Computed values

| compound | symmetry | functional | modulus of rigidity (Hill average) [GPa] | Young's modulus (Voigt–Reuss–Hill average) [GPa] | elastic modulus C11 [GPa] | elastic modulus C12 [GPa] | elastic modulus C13 [GPa] | elastic modulus C33 [GPa] |
|---|---|---|---|---|---|---|---|---|
| tetragonal NbAu4 | No. 87 | PET-OMat-S (machine-learned potential) | 32.13 | 89.90 | 176.0 | 128.3 | 137.5 | 174.8 |